First-principles data

Task: estimate the G0W0 from r2SCAN result for AlB2 [P6/mmm].
Answer: G0W0 electron lifetime at 2 eV 18.2 fs, mean free path for inelastic scattering of 2 eV electrons at the G0W0 level 25.7 nm, mean free path for inelastic scattering of 5 eV electrons at the G0W0 level 4.4 nm, inelastic lifetime τ of 2 eV holes in the G0W0 approximation 25.7 fs and inelastic scattering length of holes at 2 eV in the G0W0 approximation 30.8 nm

Task: estimate the r2SCAN+rVV10 result for CaInN [P4/nmm, no. 129].
Answer: mean atomic volume 18.0 Å³/atom